{"formula": "TaMoS3Te", "sg": "Imm2", "case": "neutral Mo-on-Te antisite, 24-atom cell", "xc": "r²SCAN+rVV10", "average displacement of first-nearest-neighbor atoms away from the defect site [angstrom]": -0.199}